Simulation summary

formula; space group; case; measured; theory; result
fluorite thoria; -; -; refractive index = 2.15 (fluorite); r²SCAN with independent particles and HSE06's gap, at 589 nm; refractive index n (λ = 589 nm) 2.07
thallium bismuth selenide; No. 166; gap: HSE06, wavelength: 589, thickness: 500; -; r²SCAN with independent particles and HSE06's gap, at 589 nm; "refractive index n (λ = 589 nm) 5.15; birefringence Δn at 589 nm 0.327"